{"formula": "La2Pt3Ge", "sg": "R-3m", "xc": "r²SCAN", "ρ [g/cm3]": 12.97, "signed distance to the hull of all other phases (positive above) [meV atom⁻¹]": 132, "E_coh per atom [eV/atom]": 5.85, "total DOS at the Fermi energy [per eV per atom]": 0.55}
{"formula": "La8Si8CO28", "sg": "No. 1", "case": "non-spin-polarized", "xc": "r²SCAN", "ρ [g/cm3]": 5.03, "E_coh per atom [eV/atom]": 6.75}
{"formula": "Pd8Se", "sg": "No. 139", "xc": "r²SCAN", "ρ [g/cm3]": 11.32, "signed distance to the hull of all other phases (positive above) [meV atom⁻¹]": 75, "E_coh per atom [eV/atom]": 3.95, "total DOS at the Fermi energy [per eV per atom]": 1.32}
{"formula": "Ni24Ge8C", "sg": "No. 123", "case": "non-spin-polarized", "xc": "r²SCAN", "ρ [g/cm3]": 9.17, "E_coh per atom [eV/atom]": 4.69, "total DOS at the Fermi energy [per eV per atom]": 0.522}
{"formula": "IrY6O12", "sg": "No. 148", "xc": "r²SCAN", "ρ [g/cm3]": 5.95, "signed distance to the hull of all other phases (positive above) [meV atom⁻¹]": -24, "E_coh per atom [eV/atom]": 6.73}
{"formula": "HeBa3In2O6", "sg": "I4/mmm", "xc": "r2SCAN+rVV10", "ρ [g/cm3]": 6.43, "signed distance to the hull of all other phases (positive above) [meV atom⁻¹]": 43, "E_coh per atom [eV/atom]": 4.65}
{"formula": "beta-BiKSe2", "xc": "r²SCAN", "ρ [g/cm3]": 5.51, "signed distance to the hull of all other phases (positive above) [meV atom⁻¹]": -59, "E_coh per atom [eV/atom]": 2.97}
{"formula": "V2TiS3", "sg": "No. 62", "case": "non-spin-polarized", "xc": "r²SCAN", "ρ [g/cm3]": 4.79, "E_coh per atom [eV/atom]": 5.05, "total DOS at the Fermi energy [per eV per atom]": 0.331}
{"formula": "BiGeTe3", "sg": "No. 162", "xc": "r²SCAN", "ρ [g/cm3]": 6.15, "signed distance to the hull of all other phases (positive above) [meV atom⁻¹]": -37, "E_coh per atom [eV/atom]": 2.80}
{"formula": "MgLiKTe2", "sg": "No. 10", "xc": "r²SCAN", "ρ [g/cm3]": 3.43, "signed distance to the hull of all other phases (positive above) [meV atom⁻¹]": -33, "E_coh per atom [eV/atom]": 2.97}
{"formula": "SnTeS", "sg": "No. 14", "xc": "r2SCAN+rVV10", "ρ [g/cm3]": 4.72, "signed distance to the hull of all other phases (positive above) [meV atom⁻¹]": 89, "E_coh per atom [eV/atom]": 3.29}
{"formula": "Zr7HfBa8O24", "sg": "No. 221", "xc": "r2SCAN0", "ρ [g/cm3]": 6.53, "signed distance to the hull of all other phases (positive above) [meV atom⁻¹]": 0}
{"formula": "Ga6NiFe5", "sg": "No. 65", "xc": "r²SCAN", "ρ [g/cm3]": 8.19, "signed distance to the hull of all other phases (positive above) [meV atom⁻¹]": 69, "E_coh per atom [eV/atom]": 3.86, "total DOS at the Fermi energy [per eV per atom]": 0.32}
{"formula": "Sn15MnTe16", "sg": "No. 229", "xc": "r2SCAN+rVV10", "ρ [g/cm3]": 6.44, "signed distance to the hull of all other phases (positive above) [meV atom⁻¹]": 11, "E_coh per atom [eV/atom]": 3.28, "total DOS at the Fermi energy [per eV per atom]": 0.00}
{"formula": "NbTi2O6", "sg": "No. 162", "xc": "r²SCAN", "ρ [g/cm3]": 4.93, "signed distance to the hull of all other phases (positive above) [meV atom⁻¹]": 52, "E_coh per atom [eV/atom]": 6.75, "total DOS at the Fermi energy [per eV per atom]": 0.53}
{"formula": "AgHf2N", "sg": "No. 63", "xc": "r²SCAN", "ρ [g/cm3]": 12.74, "signed distance to the hull of all other phases (positive above) [meV atom⁻¹]": 24, "E_coh per atom [eV/atom]": 6.15, "total DOS at the Fermi energy [per eV per atom]": 0.30}
{"formula": "Ni4N", "sg": "Pm-3m", "xc": "r²SCAN", "ρ [g/cm3]": 8.16, "signed distance to the hull of all other phases (positive above) [meV atom⁻¹]": 90, "total DOS at the Fermi energy [per eV per atom]": 0.89}
{"formula": "LiB", "sg": "No. 166", "xc": "r2SCAN+rVV10", "ρ [g/cm3]": 1.33, "signed distance to the hull of all other phases (positive above) [meV atom⁻¹]": 44, "E_coh per atom [eV/atom]": 4.15, "total DOS at the Fermi energy [per eV per atom]": 0.14}
{"formula": "Ni4Th3Si4", "sg": "No. 71", "xc": "r²SCAN", "ρ [g/cm3]": 8.90, "signed distance to the hull of all other phases (positive above) [meV atom⁻¹]": -14, "E_coh per atom [eV/atom]": 5.87, "total DOS at the Fermi energy [per eV per atom]": 0.60}
{"formula": "MgV2O5", "sg": "Pmmn", "xc": "r2SCAN+U", "ρ [g/cm3]": 3.70, "signed distance to the hull of all other phases (positive above) [meV atom⁻¹]": 82}
{"formula": "ZrCu4Si2", "sg": "P42/mnm", "xc": "r²SCAN", "ρ [g/cm3]": 7.11, "signed distance to the hull of all other phases (positive above) [meV atom⁻¹]": -23, "E_coh per atom [eV/atom]": 4.76, "total DOS at the Fermi energy [per eV per atom]": 0.33}
{"formula": "Sn2P2Se6", "sg": "P21/c", "xc": "r2SCAN+rVV10", "ρ [g/cm3]": 4.97, "signed distance to the hull of all other phases (positive above) [meV atom⁻¹]": 12, "E_coh per atom [eV/atom]": 3.32, "experimental value": "density = 5.056 g/cm³ (single crystal, calculated from X-ray cell)"}
{"formula": "CoB", "sg": "No. 63", "case": "non-spin-polarized", "xc": "r2SCAN+rVV10", "ρ [g/cm3]": 7.64, "E_coh per atom [eV/atom]": 5.93, "total DOS at the Fermi energy [per eV per atom]": 0.311, "experimental value": "CoB (Pnma): density = 7.25 g/cm³ (291 K)"}
{"formula": "Sn2Te3", "sg": "R-3m", "xc": "r²SCAN", "ρ [g/cm3]": 6.28, "signed distance to the hull of all other phases (positive above) [meV atom⁻¹]": 1, "E_coh per atom [eV/atom]": 2.87, "total DOS at the Fermi energy [per eV per atom]": 0.53}